The band of the Ge-H stretch of GeH bonded to B, Ge and two Si (one mode per cell) at the reacting site after the step BH3(g) → BH2* + H* (at the two atoms of one dimer (bare Ge and bare Ge)) on bare silicon (001) surface with a 2×1 reconstruction (cell area 2.4 nm²) was studied in DFT (PBEsol) (remark: not checked against measurements; the product may have lower forms; rough, from few k-points), where its infrared intensity (per cell, summed over both in-plane directions) equals 88 km/mol.
Within r2SCAN+rVV10, the band of the O-Si stretch of SiH3 bonded to O (mixed with the Si-O stretch of O bonded to Hf and Si; symmetric Hf-O stretch of O bonded to Hf and Si; one mode per cell) at the reacting site after the step Hf-O-H* + SiH3(NiPr2) → Hf-O-SiH3* + HNiPr2 (earlier: HfCl4 binds at O-H and loses Cl as HCl, then H2O replaces the grafted group's Cl with OH, releasing HCl (three times)) on α-cristobalite SiO2(101) surface with 4.9 single silanol groups per nm² (cell area 1.6 nm²) (remark: not checked against measurements; the product may have lower forms) is found to have an infrared intensity (per cell, field normal to the surface) of 4.7 km/mol.